Computed values

When Be substituting for Si (BeSi) in α-quartz SiO<sub>2</sub> (charge state -1, total spin 1/2, approximate point group C1) is calculated with PBEsol on HSE06 geometries, the net spin on all the Be atoms is -0.01 electrons, the net spin on all the O atoms is 0.99 electrons and the net spin on all the Si atoms is 0.01 electrons.